Simulation summary

LDA + Kubo-Greenwood on PBEsol geometries gives randomly placed Al atoms on Ti sites in Ti3Al in P63/mmc (6.2 per 100 lattice sites, or 8% of the Ti sites, atoms at rest, averaged over directions) (remark: not checked against measurements; unreliable and perhaps mostly an artifact, as the method gives even the perfect crystal a sizable resistivity; the host has few or slow carriers, so it may be off severalfold) a ρ0 of 184 μΩ·cm and a residual resistivity per unit defect concentration of 29 μΩ cm per % of sites. PBEsol predicts that the band of the bend of SiH bonded to Ge (mixed with the bend of H bonded to two Si; one mode per cell) at the reacting site after the step SiH2Cl* → SiH* + HCl(g) (at two bonded surface atoms (Ge-SiH2Cl and Ge-H)) on H/Si(110) (H-capped everywhere but the reacting site) (1.3 nm² per periodic cell) (remark: the product may have lower forms) has an ω_harm of 589 cm^-1. HSE06 on r2SCAN geometries predicts that an In atom (bonded to 6 O at 2.09 to 2.33 Å) in low-density amorphous InGaZnO₄ (5.24 g/cm³) (no defects, quench #5) (remark: such values missed their lab check, which had only other elements; a learned potential made the glass) has a ¹¹⁵In quadrupole coupling C_Q (eQV_zz/h) of -248 MHz. DD-PBE0 on r2SCAN+rVV10 geometries predicts that the Ruddlesden-Popper phase Sr₃Ti₂O₇ ((001) film clamped to the lattice of SrVO3, space group Ccce) (remark: not checked against measurements) has a calculated bandgap of 3.75 eV. HISS predicts that N on O's site in amorphous In-Zn oxide (In:Zn = 5:1) (at an O site originally bonded to In at 2.08 Å, In at 2.13 Å, In at 2.17 Å, In at 2.27 Å, Fermi level at the conduction band minimum, against ½N2 and ½O2) (remark: a learned potential made the glass; not checked against measurements, and a related check on crystals missed; one site in one model) has a formation energy at charge +1 of 6.12 eV and a formation energy at charge -1 of 4.05 eV. HSE06 on r2SCAN geometries gives R3m InGaZnO₄ with 25% of the In atoms replaced by Ti (3.1×10²¹ cm⁻³) (layered Ga/Zn ordering, periodically repeated neutral impurities, r2SCAN lattice of the pure host crystal, spin-orbit coupling not included) (remark: not checked against measurements) a mean energy of the minority-spin Ti d level in the conduction band (above the valence band edge) of 6.21 eV, a bottom of the minority-spin Ti d level in the conduction band (above the valence band edge) of 5.96 eV, a top of the minority-spin Ti d level in the conduction band (above the valence band edge) of 6.41 eV, a fractional occupation of the conduction-band Ti d level in the minority spin channel of 0.0 % and a share on Ti of the minority-spin Ti d level in the conduction band of 67 %. ωB97M-V/C-PCM//B3LYP-D4 gives the aqueous reaction of water with the SiO₂ model cluster Si(OH)₃-OSiH₃ that breaks the Si–O bond (microsolvated by 2 additional waters, in pure water, associative channel) (remark: this method missed its lab check) a ΔG‡(25 °C, largest rise from reactants or any earlier minimum) of 105.2 kJ/mol and a log10 of the Eyring rate constant per bond (s⁻¹) in pure water at 25 °C of -5.6. optB88-vdW//rev-vdW-DF2 gives cyclo[C(CHC)CHCHCHCH] adsorbed on Ru(0001) precovered with 2.0 CN per nm² (slab cell with a surface area of 1.02 nm²) (remark: the same calculation in rev-vdW-DF2 missed its lab check on clean surfaces) a ΔEf [CH₄(g)/H₂(g) reference] of 5.71 eV and a change in adsorbate binding energy from the clean surface (positive = weakened, negative = strengthened) of -0.06 eV. PBE0-D3(BJ)//ωB97X-D3(BJ) gives the gas-phase electron-impact dissociative ionization GeH₃I + e⁻ → H⁺ + GeH₂I + 2e⁻ (remark: not checked against measurements) a thermochemical threshold at 0 K of 16.93 eV. HSE06 ΔSCF on r2SCAN geometries gives an O atom (neighbours Ga at 1.88 Å (which has 4 O), In at 2.19 Å (6 O), In at 2.21 Å (5 O), In at 2.43 Å (5 O); 3.59 Å from the defect) at interstitial H (charge -1; as H on metal; nearest metals In at 1.9 Å, In at 2.2 Å, In at 2.5 Å, In at 3.4 Å and In at 3.6 Å) in amorphous In-Ga-Zn oxide (In:Ga:Zn = 10:1:1) (remark: not checked against measurements; a learned potential made the glass; usually not the lowest form at this charge; includes a lasting rearrangement of the glass; without the cell's charged background, about 0.2 eV higher per unit of positive charge) a ΔEB(O 1s) with respect to the pristine-film O average of 0.02 eV. PBEsol predicts that the 180° domain wall on (31-40) in wurtzite AlP (an IDB* with a kink every 3½ cells, whose step moves those kinks) (remark: not checked against measurements) has a domain wall energy density of 220.9 mJ/m², a domain-wall migration barrier per unit area of 110.9 mJ/m² and a ΔP across the domain wall of 184.1 μC cm⁻². RPBE on r2SCAN geometries predicts that one impact of a neutral 5 eV Cl atom on rearranged form of amorphous SiO2 with F (incident along the normal, aimed at a point 0.1 Å from the highest Si atom, on a line that passes 0.89 Å from F 0.8 Å above the top and 0.10 Å from Si 0.4 Å below the top, slab at 0 K, at the moment of the greatest force on the projectile) (remark: not checked against measurements; one trajectory, not a mean; a learned potential made the glass) has a potential energy change ΔE_pot from the resting slab and far-off projectile of 1.80 eV.